Simulation summary

Formula, Space group, Case, Method, Remark, Result, experiment
BaSn(100) surface, Cmcm, 8.1 Å slab, GGA-PBE, -, mean distance to the nearest neighbour 3.290 Å; distance between the film's outermost nuclei 5.213 Å; shortest distance between two atoms 2.934 Å, -
AlAs, -, -, HSE, -, calculated widest gap near the Fermi level 2.471 eV; calculated gap between filled and empty levels 2.471 eV, band gap 2.16 eV (approximate)
NiO, P42/mmc, "(101) surface, 7.3 Å film", GGA-PBEsol, -, mean distance to the nearest neighbour 1.821 Å; distance between the film's outermost nuclei 5.973 Å; shortest distance between two atoms 1.768 Å, -
Mo3B2, P4/mbm, -, r²SCAN, -, lattice constant a 6.009 Å; lattice constant c 3.147 Å, "a = 6, c = 3.15 Å (U3Si2 type)"
WGeSi, Fmm2, "(010) surface, 20.9 Å film", r²SCAN, -, work function 4.36 eV, -
VSnO4(100) surface, Cmmm, 13.0 Å slab, GGA-PBEsol, -, surface energy 0.94 J/m2, -
Hg4ZnTe5, R3m, "(11-20) surface, 4.5 Å film", GGA-PBEsol, -, surface energy 0.15 J/m2, -
Cu2SO4, Fddd, "sheet, 3 layers", rVV10, -, calculated smallest direct gap 1.508 eV, -
InAlN2, Pmc21, "Cd substituting for In, under +0.8% of biaxial strain in the (001) plane (on the ordered crystal's own axes), 1 in 8", GGA-PBE, -, net spin moment of the cell 0.959 μB; largest spin moment on one atom 0.182 μB, -
Pb3S2Te, P-3m1, -, HSE, -, calculated widest gap near the Fermi level 0.964 eV; calculated gap between filled and empty levels 0.964 eV, -
Sr4Bi3, I-43d, -, GGA-PBEsol, doubtful, density of states within about 0.4 eV of the Fermi level 0.505 states/eV per atom, -
In, Im-3m, "(111) surface, 20.4 Å film", GGA-PBEsol, "doubtful: the k-mesh, or the interpolation on it, may be too coarse", mean distance to the nearest neighbour 3.114 Å; distance between the film's outermost nuclei 18.23 Å; shortest distance between two atoms 3.002 Å, -